Simulation summary

Bi5InAu6 (R32) / r²SCAN / DOS within ~0.4 eV of EF 0.392 states/eV per atom
AgCr2Se4 (I41/amd), Cd(Ag), on 1 of 4 sublattice sites / vdW-DF-C09 / DOS within ~0.4 eV of EF 0.368 states/eV per atom / spin polarisation in the vicinity of the Fermi level 65.56 % / net μ_spin per cell 21.57 μ_B / largest local spin magnetic moment μ_spin 2.830 μ_B